Computed values

Task: estimate the DFT-PBEsol result for Sb3Se2 (R-3m) (-1.2% biaxial strain in the (0001) plane).
Answer: electronic density of states near the Fermi level (within about 0.2 eV) 0.582 states/eV per atom, E(ε) − E(0) 1.359 meV/atom and average in-plane stress (tensile positive) -0.777 GPa